Computed values

## Mn2O(PO4) (space group C2/c)
r2SCAN+U results
elastic constant (C46): -7.7 GPa

## monoclinic GeSeS (space group #14)
r2SCAN+rVV10 results
elastic constant (C46): -0.5 GPa

## trigonal VCaBaF6 (space group #163)
r2SCAN+U results
elastic constant (C11): 82.4 GPa
elastic constant (C12): 51.5 GPa
elastic constant (C13): 48.9 GPa
elastic constant (C33): 62.1 GPa
elastic constant (C44): 30.0 GPa
elastic constant (C15): 7.5 GPa

## orthorhombic Cu4Sc2YGe4 (space group #71)
r2SCAN meta-GGA results
elastic constant (C11): 214 GPa
elastic constant (C12): 76.8 GPa
elastic constant (C13): 53.6 GPa
elastic constant (C22): 201 GPa
elastic constant (C23): 65.5 GPa
elastic constant (C33): 224 GPa

## Mg2(PO4)(OH) (space group Pnma)
r2SCAN meta-GGA results
elastic constant (C44): 58.4 GPa
elastic constant (C55): 71.9 GPa
elastic constant (C66): 62.8 GPa

## orthorhombic Li6NBr3 (space group #73)
r2SCAN meta-GGA results
elastic constant (C44): 15.8 GPa
elastic constant (C55): 17.2 GPa
elastic constant (C66): 17.2 GPa

## monoclinic C17H16N4 (space group #7)
r2SCAN+rVV10 results
elastic constant (C46): 1.5 GPa

## Y8PTe4Se3 (space group R-3m)
r2SCAN+rVV10 results
elastic constant (C11): 126 GPa
elastic constant (C12): 42.0 GPa
elastic constant (C13): 55.2 GPa
elastic constant (C33): 117 GPa
elastic constant (C44): 59.9 GPa
elastic constant (C14): -24.9 GPa

## Y3CS2 (space group C2/m)
r2SCAN meta-GGA results
elastic constant (C11): 204 GPa
elastic constant (C12): 51.1 GPa
elastic constant (C13): 63.2 GPa
elastic constant (C22): 205 GPa
elastic constant (C23): 62.3 GPa
elastic constant (C33): 182 GPa

## orthorhombic GaIn5Pd6 (space group #65)
r2SCAN meta-GGA results
elastic constant (C44): 49.0 GPa
elastic constant (C55): 49.9 GPa
elastic constant (C66): 23.7 GPa

## Sr3MgCoO6 (space group C2/c)
r2SCAN+U results
elastic constant (C46): -9.3 GPa

## RhBiAs (space group P21/c)
r2SCAN meta-GGA results
elastic constant (C44): 57.6 GPa
elastic constant (C55): 54.3 GPa
elastic constant (C66): 77.6 GPa
elastic constant (C15): 10.5 GPa
elastic constant (C25): -18.7 GPa
elastic constant (C35): -21.2 GPa